crystal; symmetry; case; theory; result
S2 Sc4 Se1; R-3m, rhombohedral; -; r²SCAN; "percent change in lattice parameter a per 1% change in volume 0.36; linear strain along c (%) per 1% increase in volume 0.29"
tantalum cobalt phosphide (Ta₄CoP); P4/mcc, tetragonal; -; r²SCAN; "one-dimensional rms displacement of Ta atoms at 0 K 0.028 angstrom; one-dimensional rms displacement of Co atoms at 0 K 0.035 angstrom; one-dimensional rms displacement of P atoms at 0 K 0.043 angstrom"
Ca3 Ge1 N3; R-3, rhombohedral; free carriers (electrons); HSE06 + SOC; "Seebeck coefficient at 300 K and a carrier concentration of 1e+18 cm⁻³ -467 μV K⁻¹; Seebeck coefficient at 300 K and a carrier concentration of 1e+19 cm⁻³ -272 μV K⁻¹; Seebeck coefficient at 300 K and a carrier concentration of 1e+20 cm⁻³ -104 μV K⁻¹; Seebeck coefficient at 300 K and a carrier concentration of 1e+21 cm⁻³ -22 μV K⁻¹"
zinc iron vanadium oxide (Zn₂Fe₃VO₈); C2/m, monoclinic; -; r²SCAN+U; "average phonon frequency of the Zn atoms 184 cm⁻¹; average phonon frequency of the Fe atoms 241 cm⁻¹; average phonon frequency of the V atoms 288 cm⁻¹; average phonon frequency of the O atoms 443 cm⁻¹"